Computed values

crystal & symmetry & theory & result \\
\hline
SrZnIO$_6$ & P312 & hybrid DFT (HSE06) & size of the largest magnetic moment inside any oxygen atomic sphere 0.27 μ_B; size of the largest magnetic moment inside any zinc atomic sphere 0.11 μ_B \\
Rb$_2$KPa$_3$S$_8$ & R3m & hybrid DFT (HSE06) & size of the largest magnetic moment inside any protactinium atomic sphere 0.90 μ_B \\
CaInF$_6$ & Fm$\bar{3}$m & hybrid DFT (HSE06) & size of the largest magnetic moment inside any fluorine atomic sphere 0.17 μ_B \\
RhGeO4 & Cmmm & hybrid DFT (HSE06) & size of the largest magnetic moment inside any rhodium atomic sphere 0.56 μ_B; size of the largest magnetic moment inside any oxygen atomic sphere 0.12 μ_B \\
Rb$_3$Ce$_3$GeS$_8$ & R$\bar{3}$m & hybrid DFT (HSE06) & size of the largest magnetic moment inside any cerium atomic sphere 0.99 μ_B \\
monoclinic double perovskite La$_2$CoFeO$_6$ & - & hybrid DFT (HSE06) & size of the largest magnetic moment inside any iron atomic sphere 3.98 μ_B; size of the largest magnetic moment inside any cobalt atomic sphere 0.16 μ_B \\
MgNi$_2$SbO$_6$ & R3 & hybrid DFT (HSE06) & size of the largest magnetic moment inside any nickel atomic sphere 1.66 μ_B \\
Co3S8 & R-3 & hybrid DFT (HSE06) & size of the largest magnetic moment inside any cobalt atomic sphere 0.91 μ_B \\